Simulation summary

| Compound | Space group | Case | Functional | Remark | M_tot per cell [μB] | Largest local magnetic moment (spin contribution) [μB] |
|---|---|---|---|---|---|---|
| CdHg3Se4 | I-42m | Bi substituting for Se, 1 in 16 | r2SCAN+rVV10 | doubtful: the moment doesn't fit the electron count, so bands are partly filled on this k-mesh | 0.750 | 0.200 |
| alpha-quartz germania | - | Cd_Ge, 11.1% Cd doping | MN15-L | - | 2 | 0.729 |